Simulation summary

Within r²SCAN+U+rVV10 shifted to the HSE06 gap, PdMn2Rb3Cl9 in No. 164 is found to have a computed absorption threshold measured from the band-gap energy of 0.12 eV, a threshold energy for direct absorption of 10 per micrometer of 2.84 eV, a direct absorption coefficient at 589 nm of 0.00 per μm and a η_max of an ideal 0.5 μm thick solar cell (direct transitions only) of 14.2 %.

Within r²SCAN shifted to the HSE06 gap, KIrF5 in C2/c is found to have a computed absorption threshold measured from the band-gap energy of 0.03 eV, a threshold energy for direct absorption of 10 per micrometer of 4.07 eV, a direct absorption coefficient at 589 nm of 0.00 per μm and a η_max of an ideal 0.5 μm thick solar cell (direct transitions only) of 6.2 %.

Ga2BaTe4 in No. 97 was studied in r²SCAN+rVV10 shifted to the HSE06 gap, where its computed absorption threshold measured from the band-gap energy equals 1.19 eV, its threshold energy for direct absorption of 10 per micrometer equals 2.55 eV, its direct absorption coefficient at 589 nm equals 0.31 per μm and its η_max of an ideal 0.5 μm thick solar cell (direct transitions only) equals 8.3 %.

Within r²SCAN shifted to the HSE06 gap, K2BO3 in No. 194 is found to have a computed absorption threshold measured from the band-gap energy of 0.10 eV, a threshold energy for direct absorption of 10 per micrometer of 2.18 eV, a direct absorption coefficient at 589 nm of 0.00 per μm and a η_max of an ideal 0.5 μm thick solar cell (direct transitions only) of 15.0 %.

Within r²SCAN+U shifted to the HSE06 gap, Cd2CoO4 in P21/c is found to have a computed absorption threshold measured from the band-gap energy of 0.34 eV, a threshold energy for direct absorption of 10 per micrometer of 2.49 eV, a direct absorption coefficient at 589 nm of 0.20 per μm and a η_max of an ideal 0.5 μm thick solar cell (direct transitions only) of 15.6 %.

Within r²SCAN shifted to the HSE06 gap, Y4N2Te2Se in C2/m is found to have a computed absorption threshold measured from the band-gap energy of 0.05 eV, a threshold energy for direct absorption of 10 per micrometer of 3.07 eV, a direct absorption coefficient at 589 nm of 4.4 per μm and a η_max of an ideal 0.5 μm thick solar cell (direct transitions only) of 30.4 %.

Within r²SCAN shifted to the HSE06 gap, TcNa4O5 in No. 2 is found to have a computed absorption threshold measured from the band-gap energy of 0.01 eV, a threshold energy for direct absorption of 10 per micrometer of 1.94 eV, a direct absorption coefficient at 589 nm of 31 per μm and a η_max of an ideal 0.5 μm thick solar cell (direct transitions only) of 19.6 %.

NpBi2Cs3Se6 in No. 12 was studied in r²SCAN+rVV10 shifted to the HSE06 gap, where its computed absorption threshold measured from the band-gap energy equals 0.52 eV, its threshold energy for direct absorption of 10 per micrometer equals 3.67 eV, its direct absorption coefficient at 589 nm equals 0.00 per μm and its η_max of an ideal 0.5 μm thick solar cell (direct transitions only) equals 9.9 %.